Simulation summary

formula  system  functional  minimum Al-Ir distance from the solute [Å]  Bader charge of the Al solute [e]  Voronoi volume of the Al solute [Å³]
Al at the Σ5 (310)[001] symmetric tilt grain boundary in fcc Ir  most stable site, one solute atom per 0.94 nm²  DFT-r2SCAN  2.45  2.28  14.6